Computed values

Compound; System; Functional; Remark; ²⁷Al isotropic hyperfine coupling constant [MHz]; Axial part b of the aluminum-27 hyperfine interaction (A∥ = A_iso + 2b) [MHz]
aluminum nitride AlN; Sc_Al-Hf_Al, charge -1, spin 1, about Cs symmetry, nucleus: Al with 4 N at 1.84 to 1.89 Å, 3.24 Å from the atom with the most spin, mean of 2 alike; DD-PBE0 on HSE06 geometries; the isotropic part lacks core polarization; 15.5; 0.88
α-Al2O3; Zn_Al-C_Al, charge +1, spin 1/2, about C1 symmetry, nucleus: Al with 6 O at 1.83 to 1.99 Å, 1.83 Å from the atom with the most spin; PBEsol on HSE06 geometries; the isotropic part lacks core polarization; -18.7; 0.79